Calculated properties

hybrid DFT (HSE06) gives C on the N site next to Ti on the Al site in wurtzite aluminum nitride (spin-1/2 center with charge -1, near-Cs symmetry) a total aluminum spin population of 0.07 electrons, a total carbon spin population of -0.02 electrons, a total nitrogen spin population of 0.10 electrons and a total titanium spin population of 0.86 electrons.